Formula, Space group, Case, Functional, Remark, Result
a-In-La-O (In:La = 5:1) containing an H_i defect, -, "charge +1, hydroxyl O bonded to In at 2.17, 2.24 and 2.40 Å, next O at 1.64 Å from H", r2SCAN, a learned potential made the glass; this method's wavenumbers just missed their lab check, calculated harmonic O-H stretch frequency 2870 1/cm; O–H bond distance 1.009 Å; Bader charge of the hydrogen atom 0.62 e
β-gallia, -, "lithium atom occupying a gallium lattice site complexed with an oxygen vacancy defect (Li(Ga)–v(O)), charge +1, spin 1/2, on the Ga site with 4 O at a mean 1.84 Å and the O site with 3 Ga at a mean 1.91 Å, about C1 symmetry, nucleus: Ga with 6 O at 1.92 to 2.07 Å, 2.03 Å from the atom with the most spin", r2SCAN on HSE06 geometries, -, ⁶⁹Ga nuclear quadrupole coupling eQV_zz/h -9.45 MHz; Voronoi atomic spin population ρ -0.007 electrons
4H-SiC, P63mc, "vanadium (V, which isn't a vacancy) on Si's site next to a vacancy of C, 4H polytype, charge +1, spin 1, on the hexagonal site of C and the hexagonal site of Si, about C3v symmetry, nucleus: Si with 4 C at 1.88 to 1.91 Å, 5.23 Å from the atom with the most spin, mean of 6 alike", DD-PBE0 on HSE06 geometries, -, Voronoi atomic spin population ρ 0.005 electrons
"Cd-doped BAs (F-43m, 6.25% of B sites substituted, 2.3×10²¹ cm⁻³)", -, "neutral dopants on a regular lattice, r2SCAN cell of the dopant-free crystal", r2SCAN, not checked against measurements, mean stress-free linear lattice strain 1.677 %; relative change in lattice parameter per unit dopant concentration 7.34 Å³; calculated E_g(strained) − E_g(unstrained) for the dopant-induced lattice strain alone 0.053 eV